Simulation summary

[HSE06] CdTiTeO6 (P312): theoretical band gap = 3.7 eV
[HSE12s+SOC] CaScSe2 (R-3m), on the lattice of CaYSe2: theoretical band gap = 0.0 eV
[r2SCAN] Zr4Rh4As3P (P-43m): volume = 18 Å³ per atom
[r2SCAN] Ta7Mo (Cmmm), -2.4% biaxial strain in the (010) plane, other dimensions held: mean distance to the nearest neighbour = 2.774 Å, shortest distance from Mo to its first shell of neighbours = 2.751 Å, longest distance from Mo to its first shell of neighbours = 2.751 Å
[PET-OMAD-S (machine-learned potential)] AlSc2Ga2N5 (R-3m): elastic constant C44 = 111.9 GPa, Poisson's ratio (Hill average) = 0.249, longitudinal speed of sound in a polycrystal = 8.486 km/s, transverse speed of sound in a polycrystal = 4.906 km/s, elastic Debye temperature = 755.3 K
[PBEsol] BaMnSO (P21/m): shear modulus (Hill average) = 36.02 GPa, Young's modulus (Hill average) = 91.18 GPa, highest zone-centre vibration of the computed cell = 626.2 cm⁻¹, Poisson's ratio (Hill average) = 0.266, longitudinal speed of sound in a polycrystal = 4.632 km/s, transverse speed of sound in a polycrystal = 2.617 km/s
[AM05] Li2BaCaSb2 (P-3m1), on the lattice of Li2BaCaAs2 (remark: doubtful: the gap is so narrow that the bands may be crossed or inverted): theoretical smallest direct gap = 0.333 eV
[PBEsol] KLiAgVTe4 (I-4): energy of formation = -0.4 eV per atom
[rev-vdW-DF2] AuGaSTe (I212121): volume = 26 Å³ per atom
[PBEsol+SOC] MnTl12 (Im-3): net moment = 0.3 μB per atom
[r²SCAN+SOC] Cs3RbAu2P2 (Pm): volume = 34 Å³ per atom
[HSE06] Ti4Si3Pd (P4/mmm): energy of formation = -0.6 eV per atom
[PBEsol] CuNO3 (R-3c): theoretical band gap = 0.4 eV
[optB88-vdW] ZnInGa3 (Cm): density of states within about 0.2 eV of the Fermi level = 0.367 states/eV per atom
[PET-OMat-S (machine-learned potential)] InAl3P2Sb2 (P-4m2), on the lattice of InGa3P2Sb2: lowest optical phonon at the zone centre (negative if imaginary) = 57.03 cm⁻¹
[GLLB-SC] BeMgCd2Te4 (P-42m), -1.6% biaxial strain in the (001) plane: theoretical band gap = 2.5 eV